RPBE on rescaled r2SCAN geometries predicts that P bound to the Zr vacancy in ZrSi2 (Cmcm) (P adjacent to 2 Si and 5 Zr, one Si_Zr antisite formed by Si vacating its own site) (remark: not checked against measurements) has a binding energy E_b between the vacancy and the P interstitial (zero-point vibrations omitted, positive if binding is favourable) of 2.41 eV and an energy released when the vacancy captures an interstitial P atom (positive if exothermic, with r²SCAN zero-point correction) of 2.41 eV.